Calculated properties

* ordered Ba0.5Sr0.5MgBi2 (I4mm, tetragonal), As_Bi defect (site 2 of 3), 1 in 20: vdW-DF (remark: doubtful: it includes the strain energy of another functional's geometry) substitution energy E_sub -0.60 eV
* ordered Mg0.375Zn0.625S0.625Te0.375 (P3m1, trigonal), Ga_Zn defect (site 5 of 5), 1 in 15: BEEF-vdW (remark: doubtful: it includes the strain energy of another functional's geometry) substitution energy E_sub 1.01 eV
* VMo4 (R-3m), Nb substituting for V, 1 in 7: r2SCAN+SOC (remark: doubtful: it includes the strain energy of another functional's geometry) substitution energy E_sub 0.18 eV
* ordered SrPd2P0.5Sb1.5 (P-4m2, tetragonal), S_P defect, 1 in 4: r2SCAN+rVV10+SOC (remark: doubtful: it includes the strain energy of another functional's geometry) substitution energy E_sub -0.52 eV
* NbSe2 (niobium diselenide) (P6_3/mmc, hexagonal), Co_Nb defect (site 2 of 2), 1 in 12: r2SCAN meta-GGA (remark: doubtful: it includes the strain energy of another functional's geometry) substitution energy E_sub 2.63 eV
* LuTaO4 (lutetium tantalate) (P2/c, monoclinic), S_O defect (4-fold site), 1 in 16: HSE06 hybrid DFT substitution energy E_sub 4.15 eV
* Ba2PtInO6 (Fm-3m, cubic), N_O defect, 1 in 24: r2SCAN+D3(BJ)-ATM substitution energy E_sub 4.13 eV
* wolframite-type magnesium tungstate, Se_W defect, 1 in 8: r2SCAN meta-GGA substitution energy E_sub 7.75 eV
* Ti3Ru2Cu (P4/mmm, tetragonal), Au_Cu defect, 1 in 4: optPBE-vdW (remark: doubtful: it includes the strain energy of another functional's geometry) substitution energy E_sub -0.46 eV
* hafnon (hafnium silicate), Pd_Hf defect, 1 in 8: DFT-LDA (remark: doubtful: it includes the strain energy of another functional's geometry) substitution energy E_sub 12.87 eV
* Ga4N2AsSb (P-4m2), P substituting for Sb, 1 in 4: PET-OMat-S (machine-learned potential) substitution energy E_sub -1.00 eV
* ordered In0.125Ga0.625Al0.25N (C222, orthorhombic), P_N defect (next to 1 Al, 2 Ga and 1 In), 1 in 16: OFR2 (remark: doubtful: it includes the strain energy of another functional's geometry) substitution energy E_sub 2.43 eV
* V2TiMoO8 (Immm, orthorhombic), P_O defect (next to 1 Mo, 1 Ti and 1 V), 1 in 24: r2SCAN+D3(BJ)-ATM (remark: doubtful: it includes the strain energy of another functional's geometry) substitution energy E_sub 6.41 eV
* Rb2CdSnCl6 (R-3), Ca substituting for Rb, 1 in 8: HSE06 hybrid DFT (remark: doubtful) substitution energy E_sub 0.10 eV
* L10 CoPt (P4/mmm, #123), Na at the Co position, 1 of 16 replaced: HSE06 hybrid DFT (remark: doubtful: it includes the strain energy of another functional's geometry) substitution energy E_sub 1.23 eV
* Ca2ScRh7P3 (I-4m2, tetragonal), Y_Ca defect, 1 in 4: DFT (PBEsol) substitution energy E_sub -1.13 eV
* MnFeCo3Ni3 (Pmmm, orthorhombic), Cr_Mn defect, 1 in 4: DFT (PBEsol) (remark: doubtful) substitution energy E_sub -0.14 eV
* SnMoSe4, Cl substituting for Se (next to 2 Mo and 1 Sn) in a sheet, 1 in 24: DFT-LDA (remark: doubtful: it includes the strain energy of another functional's geometry) substitution energy E_sub -0.58 eV
* CdAlAsSe (R3m, rhombohedral), Ga_Al defect, 1 in 7: DFT-LDA (remark: doubtful: it includes the strain energy of another functional's geometry) substitution energy E_sub 0.44 eV
* RuIr3 (P6_3/mmc, hexagonal), Cr_Ru defect, 1 in 6: DFT (PBEsol) substitution energy E_sub -0.90 eV
* Sr2Au2Ge3 (P2_1/m, monoclinic), Si_Ge defect (9-fold site), 1 in 12: HSE06 hybrid DFT substitution energy E_sub 0.23 eV
* Sc3GeN (Cmcm, orthorhombic), Bi_Sc defect (14-fold site), 1 in 18: MACE-MPA-0 (machine-learned potential) substitution energy E_sub 2.71 eV
* ordered Sn0.25Si0.25Ge0.5 (Pmc2_1, orthorhombic), Nb_Sn defect (site 2 of 2), 1 in 8: r2SCAN+rVV10 substitution energy E_sub 2.05 eV
* PbGeTeO6 (P312, trigonal), vanadium substituting for Te, 1 in 6: r2SCAN+rVV10+SOC substitution energy E_sub -3.13 eV